Computed values

RPA@r2SCAN run on monoclinic Cu2 In2 O3 S1 in Cm (remark: doubtful: the cells may differ in a second way, such as a distortion that only some of them made, so their differences needn't come from the stated change) finished: alloy formation enthalpy from the R-3m parent compounds CuInO2 and CuInS2 = 96.19 meV/atom